A bismuth-for-beryllium substitution in wurtzite beryllia (P63mc, no. 186) was studied in DD-RSH-CAM, where its minimum Bi–O interatomic distance in charge state -3 equals 2.13 angstrom, its displacement of Bi from the lattice site in charge state -3 equals 0.32 angstrom, its minimum Bi–O interatomic distance in charge state -5 equals 2.50 angstrom and its displacement of Bi from the lattice site in charge state -5 equals 0.06 angstrom.
Within r²SCAN on r²SCAN+rVV10 geometries, a C atom (bonded to H, 2 C and Hf) of intact adsorbed HfCp(NMe2)3 on pristine CoSi2(111) terminated by a complete Si–Co–Si triple layer (surface concentration Γ = 0.91 nm⁻²) (remark: partly dissociated, with a bond stretched by over 18%) is found to have a Bader charge on C in the ground state of -0.37 e.
Within HSE06 ΔSCF on r²SCAN geometries, an yttrium-for-hafnium substitution adjacent to an aluminum-for-hafnium substitution in baddeleyite-type hafnium dioxide (charge -2, atom: O with 1 Al at 1.86 Å, 1 Hf at 2.07 Å and 1 Y at 2.24 Å, 1.9 Å from the defect) (remark: such values missed their lab check) is found to have an O 1s BE shift referenced to the same crystallographic site in the pristine host of -1.00 eV and an O 1s core-level shift with respect to the site-averaged pristine bulk value of -1.26 eV.
Within CCSD(T)//ωB97X-D3(BJ), the EI fragmentation HfF4(OH2) + e⁻ → [H2O]⁺ + HfF4 + 2e⁻ (gas phase) (remark: not checked against measurements) is found to have a 0 K thermochemical threshold energy of 13.29 eV.
Sulfur on a lattice site adjacent to bismuth on a lattice site in Si (elemental silicon) (charge 0, spin 1/2, about Cs symmetry, nucleus: Si with 4 Si at 2.36 to 2.37 Å, 5.85 Å from the atom with the most spin, mean of 2 alike) was studied in HSE06 hybrid DFT (remark: probably depends on the cell's size; the isotropic part lacks core polarization), where its ²⁹Si HFC Axx (principal value of smallest magnitude) equals -21.4 MHz, its ²⁹Si principal hyperfine coupling constant (intermediate in magnitude) equals -21.8 MHz and its largest-magnitude principal value of the ²⁹Si hyperfine tensor equals -23.3 MHz.
Within HSE06 on r²SCAN geometries, an O atom (bonded to 3 Ga and 1 Zn; to 2 Ga and 1 Zn without the defect; 3.40 Å from the defect) at an O vacancy holding two H (charge +2; as one H on metal and a hydroxyl; the missing O was bonded to 1 In, 1 Ga and 1 Zn; nearest metals Ga at 2.0 Å, In at 2.2 Å, Zn at 2.2 Å, Ga at 3.2 Å and Ga at 3.8 Å) in amorphous multicomponent oxide with In, Ga and Zn cations in a mole ratio of 1:4:1 (remark: such values missed their lab check; a learned potential made the glass) is found to have a ¹⁷O QCC (C_Q) of -3.67 MHz.
Within r²SCAN+rVV10, one Se guest atom on a free-standing graphene sheet with a one-ring, six-atom pore whose 6 pore-edge carbons each hold one H (remark: the atom probably desorbs more easily than it passes) is found to have a ΔE_ZPE for permeation through the sheet, starting from the adsorption site of 0.00 eV.
the gas-phase dissociative ionization e⁻ + LaH(tBu)2 → La(tBu)2⁺ + H + 2 e⁻ was studied in B2GP-PLYP-D3(BJ)//ωB97X-D3(BJ) (remark: not checked against measurements), where its 0 K thermochemical threshold energy equals 7.31 eV.